DFT results

* Pt4Zn2SiGe [#6]: DFT-LDA (remark: doubtful: it includes the strain energy of another functional's geometry) energy of mixing from Pt2ZnSi and Pt2ZnGe in the P21/m structure 7.790 meV/atom